Calculated properties

- first intermediate in the aqueous cleavage of the Ta-O bond of TaO(OH)2-OTaO(OH)2 (a cluster model of Ta2O5) by F⁻, 4 further explicit waters, etchant at 1 mol/L, a path on which the metal first binds the new group; at this point: with the bond whole and a new group other than water on the metal: B3LYP-D4/C-PCM length of the Ta–O bond to the leaving group 1.877 Å, length of the new Ta-F bond 1.999 Å, ∠(new ligand–central atom–leaving group) 166 deg
- ligand-exchange intermediate for Ta(CH3O)5(g) + AlCl3(g) → Ta(CH3O)4Cl(g) + Al(CH3O)Cl2(g), in the singlet state, with the new bonds and those yet to be cleaved: ωB97X-D3(BJ) interatomic distance R(Ta-O) for the bond cleaved during the reaction 2.18 Å, Mayer bond index of the Ta-O bond that the reaction cleaves 0.41, interatomic distance R(Al-Cl) for the bond cleaved during the reaction 2.20 Å, Mayer bond index of the Al-Cl bond that the reaction cleaves 0.82, d(Ta–Cl) for the bond formed by the reaction 2.70 Å, Ta–Cl Mayer BO (bond made in the reaction) 0.38